{"compound": "gaseous NiCpF", "system": "name: (cyclopentadienyl)fluoronickel", "method": "ωB97M-V//ωB97X-D3(BJ)", "remark": "spin-contaminated", "E(cation, optimized) − E(cation, neutral geometry) [eV]": -0.25}
{"compound": "cubic silicon", "space_group": "Fd-3m", "system": "constant hydrostatic P = 4 GPa, tension ∥ [100], other σ_ij relaxed, σ and ε referenced to the state under P alone", "method": "r²SCAN", "spacing of the Si-Si neighbours stretched most by the load at 12.5% strain in tension [Å]": 2.384, "spacing of the Si-Si neighbours stretched most by the load at 15% strain in tension [Å]": 2.399, "spacing of the Si-Si neighbours stretched most by the load at 17.5% strain in tension [Å]": 2.415, "spacing of the Si-Si neighbours stretched most by the load at 20% strain in tension [Å]": 2.432, "spacing of the Si-Si neighbours stretched most by the load at 22.5% strain in tension [Å]": 2.449, "spacing of the Si-Si neighbours stretched most by the load at 25% strain in tension [Å]": 2.460}
{"compound": "an isolated pair of neutral Sn and Bi atoms", "system": "lowest electronic state found, spin-unrestricted", "method": "scalar-relativistic r2SCAN", "⟨S²⟩ at 1.5 Å": 0.76, "⟨S²⟩ at 1.6 Å": 0.76, "⟨S²⟩ at 1.8 Å": 0.76, "⟨S²⟩ at 2 Å": 0.76, "⟨S²⟩ at 2.2 Å": 0.76, "⟨S²⟩ at 2.4 Å": 0.76}
{"compound": "OH-terminated α-cristobalite SiO2(101) (4.9 single silanols/nm²)", "system": "etch step (*O)3SiF + CH2F2(g) → (*O)2SiF2 + *OCH2F (CH2F2 breaking the Si-O back bond), simulation cell with a 1.63 nm² cross-section parallel to the surface", "method": "ωB97M-V//r2SCAN+rVV10", "remark": "not checked against measurements", "adsorption energy E_ads prior to reaction, with negative values for exothermic adsorption [eV]": -0.38, "reaction energy from the separated reactants to the product [eV]": 0.22}